crystal; system; theory; displacement of F along the outward surface normal after 7.96 fs [Å]; displacement of F along the outward surface normal after 18.35 fs [Å]; displacement of F along the outward surface normal after 30.29 fs [Å]; displacement of F along the outward surface normal after 43.11 fs [Å]; displacement of F along the outward surface normal after 57.76 fs [Å]
fluorinated (1̄11) facet of m-HfO₂ carrying 18.3 F per nm²; recoil ejection of F from the surface, PKA: outermost F, F-Hf bonds to the surface: 1, recoil energy 11.14 eV at polar angle 50° from the outward normal, random unblocked azimuth, 1.31 nm² cell, 0 K, single MD trajectory; r2SCAN molecular dynamics; 0.50; 1.02; 1.52; 2.01; 2.53